Crystal, Method, Remark, Result
Al₂₉.₇Y₄.₇Zr₄.₇O₆₀.₉ glass, r2SCAN+rVV10, a learned potential made the glass, "constant-volume specific heat (harmonic approximation, 100 K) 0.206 kJ/(kg K); constant-volume specific heat (harmonic approximation, 150 K) 0.347 kJ/(kg K); constant-volume specific heat (harmonic approximation, 200 K) 0.468 kJ/(kg K); constant-volume specific heat (harmonic approximation, 250 K) 0.566 kJ/(kg K); constant-volume specific heat (harmonic approximation, 300 K) 0.642 kJ/(kg K); constant-volume specific heat (harmonic approximation, 400 K) 0.745 kJ/(kg K)"
Si₁₉.₉Ti₇.₄Ca₄.₆B₃.₅O₆₄.₅ glass, r2SCAN+rVV10, a learned potential made the glass, "constant-volume specific heat (harmonic approximation, 100 K) 0.276 kJ/(kg K); constant-volume specific heat (harmonic approximation, 150 K) 0.423 kJ/(kg K); constant-volume specific heat (harmonic approximation, 200 K) 0.544 kJ/(kg K); constant-volume specific heat (harmonic approximation, 250 K) 0.644 kJ/(kg K); constant-volume specific heat (harmonic approximation, 300 K) 0.725 kJ/(kg K); constant-volume specific heat (harmonic approximation, 400 K) 0.846 kJ/(kg K)"
"BC:H glass (35 at.% B, 56 at.% C and 9 at.% H, mass density 2.450 g cm⁻³)", r2SCAN+rVV10, a learned potential made the glass, "constant-volume specific heat (harmonic approximation, 100 K) 0.129 kJ/(kg K); constant-volume specific heat (harmonic approximation, 150 K) 0.303 kJ/(kg K); constant-volume specific heat (harmonic approximation, 200 K) 0.508 kJ/(kg K); constant-volume specific heat (harmonic approximation, 250 K) 0.716 kJ/(kg K); constant-volume specific heat (harmonic approximation, 300 K) 0.914 kJ/(kg K); constant-volume specific heat (harmonic approximation, 400 K) 1.25 kJ/(kg K)"
"Si:H glass (89 at.% Si and 11 at.% H, mass density 2.263 g cm⁻³)", r2SCAN+rVV10, a learned potential made the glass, "constant-volume specific heat (harmonic approximation, 500 K) 0.874 kJ/(kg K); constant-volume specific heat (harmonic approximation, 600 K) 0.902 kJ/(kg K)"
Al₂₂Hf₁₁.₄La₅.₉O₅₂.₈N₇.₉ glass, r2SCAN+rVV10, a learned potential made the glass, "constant-volume specific heat (harmonic approximation, 100 K) 0.150 kJ/(kg K); constant-volume specific heat (harmonic approximation, 150 K) 0.233 kJ/(kg K); constant-volume specific heat (harmonic approximation, 200 K) 0.303 kJ/(kg K); constant-volume specific heat (harmonic approximation, 250 K) 0.358 kJ/(kg K); constant-volume specific heat (harmonic approximation, 300 K) 0.400 kJ/(kg K); constant-volume specific heat (harmonic approximation, 400 K) 0.456 kJ/(kg K)"
amorphous Al68Ti20Si12 oxide, r2SCAN+rVV10, a learned potential made the glass, "constant-volume specific heat (harmonic approximation, 100 K) 0.224 kJ/(kg K); constant-volume specific heat (harmonic approximation, 150 K) 0.390 kJ/(kg K); constant-volume specific heat (harmonic approximation, 200 K) 0.535 kJ/(kg K); constant-volume specific heat (harmonic approximation, 250 K) 0.653 kJ/(kg K); constant-volume specific heat (harmonic approximation, 300 K) 0.747 kJ/(kg K); constant-volume specific heat (harmonic approximation, 400 K) 0.876 kJ/(kg K)"
Zn₃₁.₂Ga₈.₆Sn₅.₄O₅₄.₉ glass, r2SCAN+rVV10, a learned potential made the glass, "constant-volume specific heat (harmonic approximation, 500 K) 0.545 kJ/(kg K); constant-volume specific heat (harmonic approximation, 600 K) 0.561 kJ/(kg K)"
SiB₀.₃₂₆C₀.₂₃₉N₀.₆₀₉ glass (mass density 2.865 g cm⁻³), r2SCAN+rVV10, a learned potential made the glass, "constant-volume specific heat (harmonic approximation, 500 K) 0.999 kJ/(kg K); constant-volume specific heat (harmonic approximation, 600 K) 1.07 kJ/(kg K)"
Sn₂₇.₃Ga₄.₅In₂.₈O₆₅.₅ glass, r2SCAN+rVV10, a learned potential made the glass, "constant-volume specific heat (harmonic approximation, 500 K) 0.452 kJ/(kg K); constant-volume specific heat (harmonic approximation, 600 K) 0.467 kJ/(kg K)"
P₂O₅ glass, r2SCAN+rVV10, a learned potential made the glass, "constant-volume specific heat (harmonic approximation, 100 K) 0.288 kJ/(kg K); constant-volume specific heat (harmonic approximation, 150 K) 0.433 kJ/(kg K); constant-volume specific heat (harmonic approximation, 200 K) 0.554 kJ/(kg K); constant-volume specific heat (harmonic approximation, 250 K) 0.654 kJ/(kg K); constant-volume specific heat (harmonic approximation, 300 K) 0.738 kJ/(kg K); constant-volume specific heat (harmonic approximation, 400 K) 0.866 kJ/(kg K)"
"molybdenum-silicon-nitrogen glass (36 at.% Mo, 17 at.% Si and 47 at.% N)", r²SCAN, a learned potential made the glass, "constant-volume specific heat (harmonic approximation, 500 K) 0.470 kJ/(kg K); constant-volume specific heat (harmonic approximation, 600 K) 0.490 kJ/(kg K)"
amorphous Si49Y30B21 oxide, r2SCAN+rVV10, a learned potential made the glass, "constant-volume specific heat (harmonic approximation, 100 K) 0.238 kJ/(kg K); constant-volume specific heat (harmonic approximation, 150 K) 0.362 kJ/(kg K); constant-volume specific heat (harmonic approximation, 200 K) 0.462 kJ/(kg K); constant-volume specific heat (harmonic approximation, 250 K) 0.544 kJ/(kg K); constant-volume specific heat (harmonic approximation, 300 K) 0.610 kJ/(kg K); constant-volume specific heat (harmonic approximation, 400 K) 0.710 kJ/(kg K)"
"non-crystalline palladium-copper-silicon (81 at.% Pd, 5 at.% Cu and 14 at.% Si)", r²SCAN, a learned potential made the glass, "constant-volume specific heat (harmonic approximation, 100 K) 0.179 kJ/(kg K); constant-volume specific heat (harmonic approximation, 150 K) 0.218 kJ/(kg K); constant-volume specific heat (harmonic approximation, 200 K) 0.236 kJ/(kg K); constant-volume specific heat (harmonic approximation, 250 K) 0.246 kJ/(kg K); constant-volume specific heat (harmonic approximation, 300 K) 0.252 kJ/(kg K); constant-volume specific heat (harmonic approximation, 400 K) 0.259 kJ/(kg K)"
"silicon-antimony-tellurium-selenium glass (12 at.% Si, 19 at.% Sb, 28 at.% Te and 41 at.% Se)", r2SCAN+rVV10, a learned potential made the glass, "constant-volume specific heat (harmonic approximation, 500 K) 0.258 kJ/(kg K); constant-volume specific heat (harmonic approximation, 600 K) 0.260 kJ/(kg K)"
amorphous Al48Hf33Ti19 oxide, r2SCAN+rVV10, a learned potential made the glass, "constant-volume specific heat (harmonic approximation, 100 K) 0.154 kJ/(kg K); constant-volume specific heat (harmonic approximation, 150 K) 0.249 kJ/(kg K); constant-volume specific heat (harmonic approximation, 200 K) 0.330 kJ/(kg K); constant-volume specific heat (harmonic approximation, 250 K) 0.393 kJ/(kg K); constant-volume specific heat (harmonic approximation, 300 K) 0.442 kJ/(kg K); constant-volume specific heat (harmonic approximation, 400 K) 0.507 kJ/(kg K)"
Sn₁₈.₄Ga₉.₈Si₄.₃Zn₃.₆O₆₃.₈ glass, r2SCAN+rVV10, a learned potential made the glass, "constant-volume specific heat (harmonic approximation, 100 K) 0.175 kJ/(kg K); constant-volume specific heat (harmonic approximation, 150 K) 0.264 kJ/(kg K); constant-volume specific heat (harmonic approximation, 200 K) 0.334 kJ/(kg K); constant-volume specific heat (harmonic approximation, 250 K) 0.388 kJ/(kg K); constant-volume specific heat (harmonic approximation, 300 K) 0.429 kJ/(kg K); constant-volume specific heat (harmonic approximation, 400 K) 0.482 kJ/(kg K)"